[r2SCAN] ScAlSiO5 (space group P-1): energy of formation = -3.35 eV per atom
[r2SCAN] Mn2AlGe (space group P4/mmm): net moment = 0.00 μB per atom
[r2SCAN] InGa3O6 (space group C2/c): volume = 11.4 Å³ per atom
[r2SCAN+rVV10] Sn2GeO4 (space group P21): volume = 15.0 Å³ per atom
[r2SCAN+U] Fe2GaCrO6 (space group Cm): density = 5.03 g/cm³, energy above competing phases = 31 meV/atom
[r2SCAN] Ba8Mn4Ta2Sb2O23 (space group I-4m2): net moment = 0.00 μB per atom
[r2SCAN+rVV10] CoSiTe4 (space group P-3m1): density = 6.65 g/cm³, energy above competing phases = 112 meV/atom, cohesive energy = 3.36 eV/atom, states at Fermi level = 0.43 per eV per atom
[r2SCAN] SrAu4S3 (space group Pnma): energy of formation = -0.65 eV per atom